At the HSE12 level, ordered Ge$_{0.25}$Si$_{0.75}$ [Cmme, orthorhombic] shows a theoretical E$_{gap}$ of 0.9 eV. At the HSE level, the (010) facet of Ga$_{3}$Al$_{2}$P$_{2}$Sb$_{3}$ [Cm, monoclinic] (4.1 Å film) shows a theoretical E$_{gap}$ of 2.1 eV. According to HSE, the Nb-Ni-Cu compound Nb$_{6}$NiCu [I4/mmm, tetragonal] has a theoretical E$_{gap}$ of 0.0 eV. According to HSE, the (10$\bar{1}$0) facet of Ca-Mg-In compound Ca$_{2}$MgIn$_{6}$ [P$\bar{3}$m1, trigonal] (11.1 Å film) has a theoretical E$_{gap}$ of 0.0 eV. At the HSE level, platinum nickel telluride (Pt$_{2}$NiTe$_{6}$) [P$\bar{3}$1m, trigonal] shows a theoretical E$_{gap}$ of 0.0 eV. According to r²SCAN, the (10$\bar{1}$0) facet of Hf$_{4}$CN$_{3}$ [P$\bar{3}$m1, trigonal] (10.9 Å film) has a theoretical E$_{gap}$ of 0.0 eV. According to mBEEF, the (100) facet of Rh-Ni compound RhNi [I4$_{1}$/amd, tetragonal] (5.4 Å film) has a theoretical E$_{gap}$ of 0.0 eV. At the HSE level, Y$_{2}$Ag$_{2}$ZrTiS$_{8}$ [C2/m, monoclinic] shows a theoretical E$_{gap}$ of 1.1 eV.